## InGaZnO4 in a low-density amorphous state at 4.75 g/cm³, O atom (bonded to 1 In, 1 Ga and 1 Zn; 2.91 Å from the defect) at interstitial H (charge -1; as a hydroxyl; nearest metals Zn at 2.4 Å, In at 2.5 Å, Zn at 2.5 Å, Zn at 2.9 Å and Ga at 3.1 Å)
LAK on r²SCAN geometries results
remark: such values missed their lab check; a learned potential made the glass; metals trap two of the electrons, and in HSE06 such forms are almost never as stable as charge +1
¹⁷O C_Q: -4.16 MHz